Calculated properties

When H_i-C_Si in diamond cubic Si (Fd-3m) (charge -1, atom: Si with 3 Si at 2.29 to 2.30 Å, 2.0 Å from the defect) is calculated with HSE06 ΔSCF on r2SCAN geometries (remark: such values missed their lab check; one k-point can split like atoms by about 0.3 eV; the frozen core may make Si's shifts 10 to 20% too large), the Si 2p core-level binding energy shift from the defect-free crystal is -1.54 eV.